Rb2V2BrCl5 [Amm2] by WC (remark: not the ground state; doubtful: it includes the strain energy of another functional's geometry) => enthalpy of mixing ΔH_mix from the P63/mmc end members RbVBr3 and RbVCl3 2.760 meV/atom